Compound  System  Method  Remark  Result
clean Si(001) 2×1  reaction SiH4(g) → SiH3* + H* (dissociative adsorption; SiH3 goes to the Ge atom and H to the Si atom) at neighbouring atoms of two dimers in one row (bare Si and bare Ge), 2.36 nm² cell  HSE06-D3(BJ)//r2SCAN+rVV10  r2SCAN+rVV10 missed its lab check on barriers; a state with two lone dangling bonds may have a lower, spin-polarized form  activation barrier (from the adsorbed state) 0.63 eV; transition-state energy (relative to the separated reactants) 0.09 eV; reverse barrier 1.91 eV; overall barrier (largest rise from any state to a later one) 0.63 eV
hydroxylated α-Al2O3(0001), with 15.3 bridging OH per nm²  Cl atom (in Cl3Ti; bonded to Ti; accepting an H bond from O; Cl-Ti 2.27 Å; one of 2 alike) of the adsorbed product of the step O-H* + TiCl4 → O-TiCl3* + HCl, coverage 0.73 per nm²  PBEsol ΔSCF on r2SCAN+rVV10 geometries  not checked against measurements; the product may have lower forms  core-level Cl 2p3/2 binding-energy shift (relative to Cl bonded to Ti in gaseous TiCl4) -3.40 eV
δ-Pd2Al3  -  r2SCAN+rVV10//rev-vdW-DF2  not checked against measurements; counts from a falsely ferromagnetic state of an element  harmonic free energy of formation at 200 °C -0.778 eV/atom; harmonic free energy of formation at 300 °C -0.775 eV/atom; harmonic free energy of formation at 400 °C -0.772 eV/atom
formation of AlH* and CH3CH(CH3)O* from AlH(CH3CH(CH3)O)* on the Al3Ti(110) surface terminated by Al atoms  -  rev-vdW-DF2  the saddle has no imaginary mode on a rigid slab  Al-O distance in the transition state (breaking bond) 3.13 Å; net Bader charge on the adsorbate in the transition state -1.38 e; zero-point correction to the forward barrier -0.04 eV
dissociation of SiIN(CH3)2* into SiN(CH3)2* and I* on the Si-terminated TiSi(210) surface (lattice parameters b < c < a)  -  harmonic transition-state theory on rev-vdW-DF2  this method missed its lab check on barriers  log10 of the forward rate constant in s⁻¹ (200 °C) 12.3; log10 of the forward rate constant in s⁻¹ (300 °C) 12.3; log10 of the forward rate constant in s⁻¹ (400 °C) 12.3; log10 of the backward rate constant in s⁻¹ (300 °C, per site at unit coverages) 12.4
OH/H-terminated GaN(10-10) (one OH per surface Ga, one H per surface N)  etch step *Ga + *OH + HF(g) → *Ga-F + H2O(g) (HF turning OH into H2O), 0.99 nm² cell  RPBE//r2SCAN+rVV10  not checked against measurements  activation barrier (from the adsorbed state) 0.40 eV; transition-state energy (relative to the separated reactants) -0.05 eV; reverse barrier (from the adsorbed products) 0.07 eV; overall barrier (largest rise from any state to a later one, desorption included) 0.40 eV
amorphous InGaZnO4 (cooled at 270 K/ps)  O atom (bonded to 3 In and 1 Zn; 3.80 Å from the defect) at an O vacancy (charge +2; the missing O was bonded to 3 In and 1 Zn; nearest metals In at 1.8 Å, Zn at 2.2 Å, In at 2.4 Å, In at 2.6 Å and Zn at 3.3 Å)  LAK on r2SCAN geometries  such values missed their lab check; a learned potential made the glass; includes a lasting rearrangement of the glass  quadrupole coupling C_Q of ¹⁷O 2.00 MHz
dissociative electron ionisation of an isolated SiCl2(CO) molecule giving neutral SiCl(CO), Cl⁺ and 2 outgoing electrons  -  ωB97M-V//ωB97X-D3(BJ)  not checked against measurements  thermochemical threshold energy at 0 K 16.92 eV
amorphous In-Ga oxide (In:Ga = 2:1)  O atom (bonded to 3 In and 1 Ga; 3.40 Å from the defect) at interstitial H (charge +1; as a hydroxyl; nearest metals Ga at 2.5 Å, Ga at 2.6 Å, In at 2.7 Å, In at 2.8 Å and In at 2.9 Å)  DFT (r2SCAN)  such values missed their lab check; a learned potential made the glass  quadrupole coupling C_Q of ¹⁷O -2.59 MHz; field-gradient asymmetry η 0.29
gas-phase reaction SiI3OC(CH3)(CHC(CH3)(O)) → SiI2OC(CH3)(CHC(CH3)(O)) + I  -  ωB97M-V//PBE0-D3(BJ)  -  reaction enthalpy at 298 K 128.8 kJ/mol
gaseous PH2F  name: fluorophosphine  PBE0-D3(BJ)//ωB97X-D3(BJ)  -  vertical ionization energy 10.52 eV
clean Si(001) 2×1  reaction SiF4(g) → SiF3* + F* (dissociative adsorption; the two halves go to the two atoms of one dimer) at whichever two nearby dimer atoms give the lowest path (bare Si and bare Si), 2.36 nm² cell  r2SCAN+rVV10  this method missed its lab check on barriers  activation barrier (from the adsorbed state) 0.40 eV; transition-state energy (relative to the separated reactants) 0.08 eV; reverse barrier 1.88 eV; overall barrier (largest rise from any state to a later one) 0.40 eV
the aqueous oxidation of the Si-Si bond of SiH2F-SiH3 (a cluster model of silicon) by peracetic acid  3 further explicit waters, etchant at 1 mol/L, multistep oxidation  ωB97M-V/C-PCM//B3LYP-D4  this method missed its lab check; the change with temperature is unreliable  log10 of the Eyring rate per bond in s⁻¹ (80 °C, 1 mol/L of etchant) -1.5
B1 MgO  B-F pair (B_Mg–F_O), in its lowest form at each charge  DD-r2SCAN  not checked against measurements  relaxation volume (charge +1, Fermi level at the valence band top) 2.4 Å³; relaxation volume (charge +1, Fermi level at the conduction band bottom) 12.8 Å³
clean (111) surface of aluminum  recoil ejection of Al from the surface, kick along the outward normal to the Al atom, which has 9 Al-Al bonds to the surface and is outermost, 0.83 nm² cell at 0 K  r2SCAN molecular dynamics  this method missed its lab check on differences between elements' cohesive energies  threshold recoil energy 4.41 eV; ratio of the threshold recoil energy to the frozen-atom removal energy 1.05
MoO2I2 + NH3 → MoO(NH2)(OH)I2 (addition, gas phase)  -  PBE0-D3(BJ)//ωB97X-D3(BJ)  not checked against measurements  activation enthalpy at 298 K (from separated reactants, singlet path) 84.7 kJ/mol